When the C$_{\mathrm{O}}$-Ga$_{\mathrm{Al}}$ complex in α-Al$_{2}$O$_{3}$ [R$\bar{3}$c] (charge +3, C1 symmetry, local vibrational mode: the 2nd highest of 2, an asymmetric O-C-O stretch) is calculated with RPBE at r²SCAN's lattice (remark: its lab check passed, but had no case like this), the harmonic wavenumber is 948 cm-1. When the point defect Sb$_{\mathrm{Al}}$ in MgAl$_{2}$O$_{4}$ spinel [Fd$\bar{3}$m] is calculated with DD-RSH-CAM, the distance from the Sb atom to its nearest neighbour, O (charge -3) is 2.32 Å, the displacement of the Sb atom from the lattice site (charge -3) is 0.10 Å, the distance from the Sb atom to its nearest neighbour, O (charge -4) is 2.26 Å and the displacement of the Sb atom from the lattice site (charge -4) is 0.07 Å. We ran r²SCAN+rVV10 on r²SCAN geometries on brittle cleavage along a (111) sheet of La solutes occupying Ir lattice sites in Ir [Fm$\bar{3}$m] (3.91 La atoms/nm² (1 per 4 primitive surface cells), charge-neutral supercell, cleaved between atomic layers 2.22 Å apart) (remark: the same calculation in r2SCAN missed its lab check; r2SCAN probably overstates the clean faces' magnetism) and found that its change in the relaxed work of separation per La atom (its segregation energy from the crystal to the new surface, negative if it embrittles) is -4.31 eV and its relative change in the relaxed work of separation (from the pure crystal's) is -45.7 %. When the reaction Sc(N(CH3)2)3(g) + SiH4(g) → ScSi(s) + CH3NCH2(g) + 2 HCN(g) + 7/2 H2(g) + 2 CH4(g) is calculated with optB88-vdW//rev-vdW-DF2 (remark: this method missed its lab check, putting depositions too far uphill), the electronic reaction energy is 2.88 eV, the reaction free energy with each gas at 1 bar (200 °C) is -1.90 eV, the reaction free energy with each gas at 1 bar (300 °C) is -2.75 eV and the reaction free energy with each gas at 1 bar (400 °C) is -3.61 eV. We ran RPBE ΔSCF on r²SCAN+rVV10 geometries on a surface Ta atom (bonded to H and 10 Ta, and to C of the adsorbate; 0.1 Å above the adsorbate-free surface's top heavy atom; one of 2 alike) beside the adsorbed product of the step OMe* → H2C=O* + H* (earlier: OMe is adsorbed alone) on pristine tantalum (110) substrate (adsorption density 0.81 nm⁻²) (remark: the product may have lower forms) and found that its core-level Ta 4f7/2 binding energy (from the Fermi level, calibrated to one measured line) is 22.03 eV and its core-level Ta 4f7/2 binding-energy shift (relative to the substrate's own line) is 0.47 eV. We ran r²SCAN on an O atom (bonded to 2 In and 2 Zn; 3.33 Å from the defect) (the higher in shift of 2 such) at an O vacancy (charge +2; the missing O was bonded to 2 In and 2 Zn; nearest metals In at 2.2 Å, Zn at 2.5 Å, Zn at 2.5 Å, Zn at 2.9 Å and Zn at 3.2 Å) in non-crystalline In–Ga–Zn oxide with [In]:[Ga]:[Zn] = 5:1:6 (remark: not checked against measurements; a learned potential made the glass; includes a lasting rearrangement of the glass; without the cell's charged background, about 0.2 eV higher per unit of positive charge; with the core hole its sign may differ) and found that its initial-state O 1s binding-energy shift (relative to its element's mean in the defect-free film) is 0.21 eV and its initial-state O 1s binding-energy shift (relative to the same atom without the defect) is 0.13 eV. When an ordered monolayer of the phosphonic acid C10H6F17O3P (R-PO(OH)2 → RPO3* + H2, R = 1H,1H,2H,2H-perfluorodecyl) on bare Au(111) (2.75 molecules per nm², 1 per cell) is calculated with rev-vdW-DF2 (remark: not checked against measurements; without the herringbone reconstruction), the reaction energy per molecule (from the uncoated surface and the gas, negative if favourable) is 0.51 eV, the reaction energy per area (from the uncoated surface and the gas, negative if favourable) is 1.4 eV/nm² and the work function of the uncoated surface is 5.47 eV. When the formation of SnCl$_{3}$ and GeH$_{3}$Cl from SnCl$_{4}$ and GeH$_{3}$ via gas-phase abstraction is calculated with transition-state theory with Eckart tunneling on r²SCAN-D4//ωB97X-D3(BJ), the log10 of the rate constant in cm³ molecule⁻¹ s⁻¹ (100 °C, high-pressure limit) is -10.8, the log10 of the rate constant in cm³ molecule⁻¹ s⁻¹ (200 °C, high-pressure limit) is -11.1, the log10 of the rate constant in cm³ molecule⁻¹ s⁻¹ (300 °C, high-pressure limit) is -11.2 and the log10 of the rate constant in cm³ molecule⁻¹ s⁻¹ (400 °C, high-pressure limit) is -11.3.